Simulation summary

When LaAlHfO5 in C2/c is calculated with LAK, the energy of formation is -3.6 eV per atom.
We ran DFT (LDA) on TaNb2C in Cmmm (remark: doubtful: it includes the strain energy of another functional's geometry) and found that its energy of formation is -0.3 eV per atom.
When MnBr2Cl in Ama2 is calculated with DFT-r2SCAN (remark: doubtful: it includes the strain energy of another functional's geometry), the energy of formation is -1.1 eV per atom.
We ran DFT-HSE06 on VPd5As in P4/mmm (remark: doubtful: the cell isn't fully relaxed) and found that its energy of formation is -0.6 eV per atom.
When Sc2Ni3MnGe4 in P-4m2 is calculated with DFT-r2SCAN (remark: doubtful), the energy of formation is -0.6 eV per atom.
We ran DFT-r2SCAN on NaClF in I4/mmm and found that its energy of formation is -1.9 eV per atom.
We ran PET-OMat-S (machine-learned potential) on SrMnNiSi2 in C2 and found that its energy of formation is -0.4 eV per atom.
We ran SCAN+rVV10 on C9H10N2 in P2_1 (remark: doubtful: it includes the strain energy of another functional's geometry) and found that its energy of formation is -0.1 eV per atom.